Calculated properties

| Crystal | Symmetry | Method | Formation energy [eV/atom] |
|---|---|---|---|
| In2 Ir1 O5 | C2/m | r2SCAN | -1.39 |